{"compound": "ZrO2:Ho (Pca2₁, 6.25% cation-site substitution, 1.56% of O sites vacant for charge balance)", "system": "stress-free, one quasi-random Zr30Ho2O63 cell, uniform polarization reversal through the tetragonal structure", "method": "HSE06 on r2SCAN+rVV10 geometries", "remark": "4f levels left out", "calculated bandgap (at the transition state) [eV]": 5.2}
{"compound": "rutile-type TiO2–SnO2 superlattice with (100) interfaces", "system": "7 and 1 cation planes in turn, stress-free, space group P2/m", "method": "DD-PBE0 on r2SCAN+rVV10 geometries", "remark": "not checked against measurements; the rutile cell can't hold a distortion that may lower it", "calculated bandgap [eV]": 3.1}